{"compound": "rhombohedral PbZnS2", "space_group": "R3m", "method": "HSE06@PBE", "calculated band gap [eV]": 1.28}
{"compound": "trigonal ordered SnZrS0.5Se3.5", "space_group": "P3m1", "system": "lattice fixed to that of Sn2Pt2SSe7", "method": "HSEsol", "remark": "doubtful: the step to a band edge, which was taken from another method's bands, may not hold here", "calculated band gap [eV]": 0.48}
{"compound": "monoclinic Sn3S2Se4", "space_group": "C2/m", "system": "+1.5% biaxial strain parallel to (100), zero out-of-plane strain", "method": "DFT-LDA", "calculated band gap [eV]": 0.46}
{"compound": "monoclinic sodium indium tungstate", "space_group": "P2/c", "system": "100% unlike-species pairs, P2/c ordering", "method": "PBEsol0", "calculated band gap [eV]": 5.35}
{"compound": "TaSnS4", "system": "2D form, uniaxial strain of +0.75% in the sheet plane, transverse to the shortest primitive vector", "method": "DFT-LDA", "calculated band gap [eV]": 0.00}
{"compound": "orthorhombic ordered Ta0.25Nb0.75Co3", "space_group": "Pmm2", "system": "uniaxial strain ∥ [010]: -1.2%", "method": "GGA-PBE", "calculated band gap [eV]": 0.00}
{"compound": "orthorhombic MnFeCo2Ni4", "space_group": "Pmm2", "system": "under biaxial strain of +1% in the (010) plane", "method": "rSCAN", "calculated band gap [eV]": 0.00}
{"compound": "PtPdSi2", "space_group": "Pmc21", "system": "-1% uniaxial strain along [001]", "method": "revTPSS", "calculated band gap [eV]": 0.00}